## P4S3Se3 (Cm), biaxially strained by +2.4% in the (001) plane, cell otherwise fixed
PBE+D3(BJ) results
density of states within about 0.2 eV of the Fermi level: 0.132 states/eV per atom
energy relative to the unstrained cell: 5.780 meV/atom
mean in-plane stress, positive in tension: 2.087 GPa

## cubic Laves phase LuFe2, treated as non-magnetic
SCAN results
density of states within about 0.2 eV of the Fermi level: 1.597 states/eV per atom

## Ca2HgSb (Fm-3m), (111)-plane biaxial strain: +1%
PBEsol results
density of states within about 0.2 eV of the Fermi level: 0.757 states/eV per atom
mean Fermi velocity: 5.636 10⁵ m/s
mean in-plane stress, positive in tension: 0.708 GPa

## ZnSe (Fm-3m)
revTPSS results
density of states within about 0.2 eV of the Fermi level: 0.230 states/eV per atom
mean Fermi velocity: 4.903 10⁵ m/s